DFT results

[rev-vdW-DF2] W₃NbS₈ (Cm), -2% [010] uniaxial strain: computed band gap = 0.00 eV